- dilithium hydroxide chloride in Pnma, no. 62, (211) surface plane: r2SCAN E_vac − E_VBM 6.6 eV